Computed values

monoclinic hafnium(IV) oxide, (H_i–La_Hf) defect complex, spin state with total moment 1 μB for defect charge -1 and 0 μB for defect charge -2, metastable form of the defect at charge -1; DD-r²SCAN (remark: one charge is never the lowest (negative U); the host also self-traps holes; such values missed their lab check); spectral width of the emission at T = 0 K (h⁺ capture, initial q = -2): 0.50 eV